monoclinic ZnAu3Y3Mg2 (space group Cm), neutral Au-site vacancy (next to 2 Mg, 6 Y and 1 Zn), 27-atom host supercell by LDA -> electronic DOS in a window of about ±0.4 eV centered on the Fermi energy 0.737 states/eV per atom
trigonal CrRbS2O8 (space group P-3), substitutional P impurity at the O site (4-fold site), on 1 of 24 sublattice sites by r²SCAN -> cell parameter a 4.831 Å, c-axis lattice parameter 8.833 Å, average nearest-neighbor distance at the doped site 2.031 Å, volumetric strain based on volume per atom 6.847 %
orthorhombic GaNi4Fe3 (space group Fmmm) by MACE-MPA-0 (machine-learned potential) -> mean atomic volume 11.7 Å^3/atom
MgAl2B6 (space group P6/mmm) by SevenNet-l3i5 (machine-learned potential) -> formation energy per atom -0.12 eV per atom
tetragonal Nb8Ta (space group I4/mmm), neutral Nb-site vacancy (next to 8 Nb), 27-atom host supercell by r²SCAN -> average displacement of first-nearest-neighbor atoms away from the defect site -0.115 Å, maximum atomic displacement in the host lattice 0.133 Å
B2 WMo (space group Pm-3m), Nb substituting for W, 1 in 16 by r²SCAN+SOC -> electronic DOS in a window of about ±0.4 eV centered on the Fermi energy 0.485 states/eV per atom
TiAg2 (space group P6/mmm), Cd substituting for Ag, 1 in 18 by vdW-DF2 (remark: doubtful: it includes the strain energy of another functional's geometry) -> substitution energy E_sub -0.08 eV
Fr2NbSeBr5 (space group I4mm), (100) surface, 15.1 Å film by HSE06 -> mean nearest-neighbor separation 2.813 Å, vertical distance between the film's topmost and bottommost nuclei 15.25 Å, minimum interatomic distance 2.302 Å